Computed values

compound; space group; case; theory; remark; result
Na2HSI; P2_1/m; V_Na[0] defect (7-fold site), 40-atom host supercell; r2SCAN; -; "mean outward relaxation of the nearest neighbours around the defect -0.028 Å; max. displacement of host atoms 0.547 Å"
Zr3Ge2SiN8; Imm2; neutral Ge vacancy, 28-atom cell; HISS; doubtful: the cell, or its vacuum, may be too small for this result; "calculated largest eigenvalue gap in the neighborhood of the Fermi level 2.792 eV; calculated energy separation between the highest filled and lowest empty states 2.792 eV"
GeSe2; I-42d; Bi substituting for Se, 1 in 32; HSE06; -; "a-axis length 6.005 Å; lattice parameter c 9.619 Å; mean dopant–neighbour distance over the 2 closest atoms 2.724 Å; change in average atomic volume 0.809 %"
MgLiCuSiSTe3; P1; -; LDA; -; heat of formation -0.55 eV per atom